| formula | symmetry | case | functional | remark | surface energy σ [J m⁻²] | observed |
|---|---|---|---|---|---|---|
| wurtzite GaSb | P63mc | (10-10) surface, 11.2 Å film | DFT (LDA) | doubtful: it includes the strain energy of another functional's geometry | 0.54 | - |
| (11-20) YTeF surface | R-3m | t<sub>film</sub> = 4.1 Å | PET-OMAD-S (machine-learned potential) | - | 0.38 | - |
| (110) NiBe surface | Pm-3m | t<sub>film</sub> = 5.5 Å | vdW-DF-cx | doubtful: it includes the strain energy of another functional's geometry | 3.02 | - |
| (110) ordered W<sub>0.5</sub>Mo<sub>0.5</sub>Si<sub>2</sub> surface | P4/mmm | t<sub>film</sub> = 9.0 Å | PET-OMat-S (machine-learned potential) | - | 2.01 | - |
| Zr5CN4 | I4/mmm | (110) surface, 6.9 Å film | SevenNet-l3i5 (machine-learned potential) | - | 1.34 | - |
| In2Si2O7 | C2/m | (110) surface, 15.6 Å film | PET-OMat-S (machine-learned potential) | - | 0.80 | - |
| (110) AlCuTi<sub>2</sub> surface | Pmmm | t<sub>film</sub> = 4.6 Å | rev-vdW-DF2 | - | 1.88 | - |
| (11-20) C<sub>2</sub>Si surface | P3m1 | t<sub>film</sub> = 7.4 Å | DFT (LDA) | doubtful: it includes the strain energy of another functional's geometry | 2.60 | - |
| (100) BiFeI surface | Pmn2<sub>1</sub> | t<sub>film</sub> = 9.3 Å | DFT-PBEsol | - | 0.53 | - |
| (010) Al<sub>2</sub>CuRh surface | C2/m | t<sub>film</sub> = 5.7 Å | PET-MAD-S 1.6 (machine-learned potential) | - | 1.77 | - |
| CoNi2Si6 | Immm | (001) surface, 22.6 Å film | MACE-MPA-0 (machine-learned potential) | - | 1.33 | - |
| (110) zinc-blende cadmium sulphide surface | - | t<sub>film</sub> = 10.5 Å | Stillinger-Weber (force field) | - | 0.92 | - |
| (001) disilicon carbide surface | Fd-3m | t<sub>film</sub> = 8.1 Å | DFT-PBEsol | - | 0.94 | - |
| (001) hafnium digermanide surface | Cmcm | t<sub>film</sub> = 7.5 Å | DFT-r2SCAN | - | 1.21 | - |
| AuCu2Sn | Ama2 | (100) surface, 4.3 Å film | DFT-PBEsol | - | 1.01 | - |
| (10-10) hcp zinc surface | - | t<sub>film</sub> = 9.1 Å | CHGNet 0.3.0 (machine-learned potential) | - | 0.36 | Zn (P63/mmc): mean surface energy = 0.83 J/m² (solid-vapor, at the melting point) |
| (11-20) NiCoSi<sub>2</sub>As<sub>2</sub> surface | R3m | t<sub>film</sub> = 6.1 Å | DFT-PBE | - | 0.71 | - |
| (110) NbTiSi<sub>4</sub> surface | F222 | t<sub>film</sub> = 4.2 Å | r2SCAN+rVV10 | doubtful: it includes the strain energy of another functional's geometry | 2.23 | - |
| (110) AlZnIr<sub>4</sub>B<sub>4</sub> surface | C2/m | t<sub>film</sub> = 11.3 Å | DFT-r2SCAN | doubtful: it includes the strain energy of another functional's geometry | 2.51 | - |
| (10-10) C14 Mn<sub>2</sub>Zr surface | - | t<sub>film</sub> = 4.2 Å | PET-OMat-S (machine-learned potential) | - | 2.10 | - |
| (010) TlAgTe surface | Pnma | t<sub>film</sub> = 4.8 Å | DFT-PBEsol | - | 0.30 | - |
| (10-10) delta-SnAu surface | - | t<sub>film</sub> = 7.5 Å | PET-MAD-S 1.6 (machine-learned potential) | - | 0.67 | - |
| PbSb2O6 | P-31m | (11-20) surface, 8.1 Å film | WC | doubtful: it includes the strain energy of another functional's geometry | 1.21 | - |
| (001) OsSbSe surface | P2<sub>1</sub>/c | t<sub>film</sub> = 11.8 Å | DFT-PBE | doubtful: it includes the strain energy of another functional's geometry | 1.15 | - |